compound & case & functional & remark & surface excess energy per unit area relative to the parent crystal and gaseous HCl at 0 K, averaged over both sides [J/m2] & ΔE vs. bulk m-phase (P21/c) and free HCl at 0 K [meV per cation] \\
\hline
slab model of the orthorhombic Pca21 Hf0.5Zr0.5O2 (011) surface (free-standing, 8 cation layers) & spontaneous polarization along c, Hf/Zr/Hf/Zr plane sequence, top and bottom surfaces each with 1 HCl added per 37 Å² & PBEsol on r2SCAN+rVV10 geometries & not checked against measurements; includes the effect of the field from its faces' net charge; it may have no barrier to the lower form; only metastable & 0.800 & 289.1 \\
a free-standing (011) film of 8 cation layers cut from polar orthorhombic (Pca21) ZrO2 & polar axis c, with 1 HCl taken up on each face per 38 Å² cell & PBEsol on r2SCAN+rVV10 geometries & not checked against measurements; includes the effect of the field from its faces' net charge; it may have no barrier to the lower form; only metastable & 0.683 & 253.9 \\